DFT results

Within r²SCAN+rVV10, atomically adsorbed nitrogen on bare β-Ga2O3(010) (coverage of 0.73 nm⁻²) (remark: the surface is metastable, as it has a lower form; a bond of the surface opens) is found to have a shortest N-Ga bond length between adsorbate and surface of 1.97 angstrom and a shortest N-O bond length between adsorbate and surface of 1.33 angstrom.